r2SCAN+rVV10 predicts that NpRbSeS (R3m) has an electron mass (in the ab plane) of 0.50 m_e and an electron mass (along c) of 1.2 m_e. r2SCAN+rVV10 gives Y6Ge3TeSe2 (C2/m) a nearest neighbours (Y–Ge) of 2.84 Å, a nearest neighbours (Y–Se) of 2.99 Å and a nearest neighbours (Y–Te) of 3.07 Å. r2SCAN predicts that CuBa3Si2 (Pnma) has a field gradient Vzz (Cu) of 8.51 ×10²¹ V/m², a field gradient's asymmetry (Cu) of 0.05, a quadrupole coupling size (Cu) of 45.3 MHz and a highest NQR line (Cu) of 22.7 MHz. r2SCAN+SOC predicts that C8H8N2Se (P21/c) has a valence spin splitting of 0.00 meV, a valence spin splitting coefficient α of 0.00 eV Å, a conduction spin splitting of 0.00 meV and a conduction spin splitting coefficient α of 0.00 eV Å. r2SCAN gives Ga3Ag8Ca3 (Immm) an interband ε2 (0.5 eV) of 111, an interband ε2 (0.75 eV) of 74, an interband ε2 (1 eV) of 47, an interband ε2 (1.25 eV) of 31, an interband ε2 (1.5 eV) of 20 and an interband ε2 (2 eV) of 11. r2SCAN predicts that Zr2AlSi (Pmmn) has an interband ε2 (3 eV) of 13 and an interband ε2 (5 eV) of 9.1. r2SCAN+SOC gives Al2CaSi2O8 (P-1) a valence spin splitting of 0.00 meV, a valence spin splitting coefficient α of 0.00 eV Å, a conduction spin splitting of 0.00 meV and a conduction spin splitting coefficient α of 0.00 eV Å. r2SCAN gives CsCu4Se3 (P4/mmm) a volume of 21.1 Å³/atom.